formula & symmetry & method & calculated band gap E$_g$ [eV] \\
\hline
tetragonal lithium beryllium silicate & I$\bar{4}$ & r2SCAN meta-GGA & 7.11 \\